## Ba4 Hf1 O12 Ti3 (space group I4mm)
GW (G₀W₀@r2SCAN) results
calculated band gap: 3.9 eV

## Na2 O8 Pd1 Se2 (space group P-1)
HSE06 hybrid DFT results
calculated band gap: 3.8 eV

## RbLaZnS3 (space group Cmcm)
HSE06 hybrid DFT results
calculated band gap: 3.7 eV

## Na2 O6 Si1 U1 (space group P42/m)
HSE06 hybrid DFT results
calculated band gap: 4.2 eV

## Ag1 F6 Fr2 Sc1 (space group Fm-3m)
HSE06 hybrid DFT results
calculated band gap: 5.5 eV

## Mo1 Se4 Te2 W2 (space group P-6m2)
HSE06 hybrid DFT results
calculated band gap: 1.1 eV

## Cu1 F8 Na1 Pd2 (space group C2/m)
r2SCAN+U results
calculated band gap: 0.4 eV

## La2 O7 Pu2 (space group Fd-3m)
r2SCAN meta-GGA results
calculated band gap: 0.8 eV

## Ac1 Cs3 Se6 U2 (space group C2/m)
HSE06 hybrid DFT results
calculated band gap: 1.1 eV

## S1 Tl1 Zr3 (space group Cmcm)
r2SCAN meta-GGA results
calculated band gap: 0.0 eV

## Co1 Cu1 N2 Sr2 (space group Pmmm)
HSE06 hybrid DFT results
calculated band gap: 0.6 eV

## F12 Fr2 Li1 Rh3 (space group R-3m)
HSE06 hybrid DFT results
calculated band gap: 3.4 eV